Computed values

crystal; symmetry; case; functional; energy of the cheapest swap of two unlike atoms [eV]
U₂Re; C2/m; -; r2SCAN; 1.42
BaGa₂As₂; P2₁/c; -; r2SCAN; 2.51
AgGa2PSe2; I-4m2; -; r²SCAN+rVV10; 1.15
Ho₃Er₃MnBi₂; P6̄2m; -; r2SCAN; -0.06
W3Al; Pm-3n; -; r2SCAN; 2.02
TlNd3Te2; C2/m; elements: metals; r2SCAN; 0.16
Ca2Ti3O8; C2/m; -; r2SCAN; 2.45
Sm2Mn2Fe15; R-3m; -; r2SCAN; -0.02
Er2SnTe; I41/amd; -; r²SCAN+rVV10; 0.30
Cu₂MnGeSe₄; I4̄2m; elements: metals; r2SCAN; 0.20
TiAl2; I41/amd; -; r2SCAN; 2.04
CaY₂Te₄; C2/m; elements: metals; r²SCAN+rVV10; 0.40
MgTiN₂; I4̄2d; elements: metals; r2SCAN; 1.11
HfNiGe; Pnma; -; r2SCAN; 2.64
AgSbS; Pnma; -; r2SCAN; 1.95
Ga₆Ge₅; R3̄c; elements: metals; r2SCAN; 0.37
Gd₂TeO₆; P2₁2₁2₁; -; r2SCAN; 4.79
KCaAs; P4/nmm; elements: metals; r²SCAN+rVV10; 1.64
La₂CuAl₇; I4/mmm; elements: metals; r2SCAN; -0.03
Ca₃La₂Pb₃; P6₃/mcm; -; r2SCAN; 0.22
MgAgSb; I-4c2; -; r2SCAN; 0.42
Ta₃Al; Cmcm; -; r2SCAN; 1.32
Mn₆Co₅Al; Cmmm; -; r2SCAN; -0.73
Cu₂HgSnSeS₃; Cm; -; r2SCAN; 0.17